DFT results

rhombohedral PtCo3Si4 (R3) | DFT (r2SCAN) | D(E) averaged from about 0.2 eV below to about 0.2 eV above EF: 0.424 states/eV per atom | Voigt–Reuss–Hill shear modulus: 88.45 GPa | E_VRH: 235.9 GPa | elastic constant C11: 356.0 GPa | elastic constant C12: 173.1 GPa | elastic constant C13: 171.1 GPa
hcp cadmium | DFT (r2SCAN) | D(E) averaged from about 0.2 eV below to about 0.2 eV above EF: 0.202 states/eV per atom | Fermi velocity averaged over the Fermi surface: 15.04 10⁵ m/s | Drude plasma energy ħω_p averaged over directions: 7.974 eV | in-plane Drude plasma frequency: 7.880 eV | Drude plasma frequency for light polarized along c: 8.159 eV | direction-averaged resistivity scaling figure of merit (ρ0λ): 12.43 10⁻¹⁶ Ω m²
cubic NbAl (Fd-3m) | DFT-LDA | D(E) averaged from about 0.2 eV below to about 0.2 eV above EF: 0.835 states/eV per atom | Fermi velocity averaged over the Fermi surface: 3.762 10⁵ m/s
monoclinic Pd5Ge (C2/m) | r2SCAN+SOC | D(E) averaged from about 0.2 eV below to about 0.2 eV above EF: 0.554 states/eV per atom
cubic SrPd7 (Fm-3m), cell parameters taken from CaPd7 | DFT (r2SCAN) | D(E) averaged from about 0.2 eV below to about 0.2 eV above EF: 1.259 states/eV per atom
Hf2PdAl3 (R-3m) | MS1 | D(E) averaged from about 0.2 eV below to about 0.2 eV above EF: 0.821 states/eV per atom
tetragonal NbSiP (P4/nmm) | TPSS | D(E) averaged from about 0.2 eV below to about 0.2 eV above EF: 0.221 states/eV per atom
ScHf3O2S2 (P3m1) | hybrid DFT (HSE06) | D(E) averaged from about 0.2 eV below to about 0.2 eV above EF: 0.442 states/eV per atom
tetragonal BaAg2AuZn (I4mm) | vdW-DF-cx | D(E) averaged from about 0.2 eV below to about 0.2 eV above EF: 0.389 states/eV per atom
1T-VTe2 (P-3m1), -4.5% biaxial strain in the (0001) plane | MS0 | D(E) averaged from about 0.2 eV below to about 0.2 eV above EF: 0.406 states/eV per atom | Fermi velocity averaged over the Fermi surface: 3.408 10⁵ m/s | spin polarization near EF: 54.27 % | largest atomic spin magnetic moment: 1.529 μ_B
tetragonal LaCuSb (I41md) | MS-PBEl | D(E) averaged from about 0.2 eV below to about 0.2 eV above EF: 0.665 states/eV per atom
tetragonal SrAg2GeSi (I4mm) | DFT (PBEsol) | D(E) averaged from about 0.2 eV below to about 0.2 eV above EF: 0.296 states/eV per atom | Voigt–Reuss–Hill shear modulus: 42.73 GPa | E_VRH: 108.5 GPa | elastic constant C11: 137.6 GPa | elastic constant C12: 28.46 GPa | elastic constant C13: 60.46 GPa
monoclinic Hf2Se3Te (Cm), at a pressure of 8 GPa | HSE06+D3(BJ) | D(E) averaged from about 0.2 eV below to about 0.2 eV above EF: 0.055 states/eV per atom
orthorhombic Ta3Ru4Al (Cmmm) | HSE12 (remark: doubtful: the k-mesh, or the interpolation on it, may be too coarse) | D(E) averaged from about 0.2 eV below to about 0.2 eV above EF: 0.462 states/eV per atom
orthorhombic NbRuRhPt (Pmmm), cell parameters taken from MoRuRhPt | DFT (r2SCAN) | D(E) averaged from about 0.2 eV below to about 0.2 eV above EF: 0.466 states/eV per atom | Fermi velocity averaged over the Fermi surface: 5.744 10⁵ m/s | Drude plasma energy ħω_p averaged over directions: 5.646 eV | direction-averaged resistivity scaling figure of merit (ρ0λ): 10.27 10⁻¹⁶ Ω m²
SrPd2GeP (I4mm) | LDA (VWN) | D(E) averaged from about 0.2 eV below to about 0.2 eV above EF: 0.471 states/eV per atom
tetragonal Hf2TaAl (P4/mmm) | WC | D(E) averaged from about 0.2 eV below to about 0.2 eV above EF: 1.099 states/eV per atom | Fermi velocity averaged over the Fermi surface: 2.834 10⁵ m/s
FeB-type MnB (Pnma), +2% biaxial strain in the (100) plane | hybrid DFT (HSE06) (remark: doubtful: it relaxed to a cell whose proportions differ from the given one's by over 8%) | D(E) averaged from about 0.2 eV below to about 0.2 eV above EF: 0.270 states/eV per atom | spin polarization near EF: -30.40 % | largest atomic spin magnetic moment: 3.423 μ_B | strain-induced change in total energy: 9.022 meV per atom | mean in-plane stress (negative in compression): 7.422 GPa
Fe2NiRu5 (I4/mmm) | DFT (r2SCAN) | D(E) averaged from about 0.2 eV below to about 0.2 eV above EF: 1.190 states/eV per atom
RhPd (P4/mmm) | DFT (PBEsol) | D(E) averaged from about 0.2 eV below to about 0.2 eV above EF: 1.740 states/eV per atom | Fermi velocity averaged over the Fermi surface: 3.475 10⁵ m/s | Drude plasma energy ħω_p averaged over directions: 7.827 eV | in-plane Drude plasma frequency: 7.798 eV | Drude plasma frequency for light polarized along c: 7.886 eV | direction-averaged resistivity scaling figure of merit (ρ0λ): 3.970 10⁻¹⁶ Ω m²
trigonal Ta2WMoN4 (P3m1) | SCAN | D(E) averaged from about 0.2 eV below to about 0.2 eV above EF: 0.305 states/eV per atom
tetragonal Mo2CuAl5 (P4/mmm) | WC | D(E) averaged from about 0.2 eV below to about 0.2 eV above EF: 0.132 states/eV per atom
B8 aluminum arsenide, (0001) plane strained biaxially by -2.4% | SCAN | D(E) averaged from about 0.2 eV below to about 0.2 eV above EF: 0.196 states/eV per atom | Fermi velocity averaged over the Fermi surface: 6.377 10⁵ m/s | mean in-plane stress (negative in compression): -4.347 GPa
rhombohedral Zr2AlN (R-3m) | DFT (r2SCAN) | D(E) averaged from about 0.2 eV below to about 0.2 eV above EF: 0.357 states/eV per atom | Fermi velocity averaged over the Fermi surface: 4.979 10⁵ m/s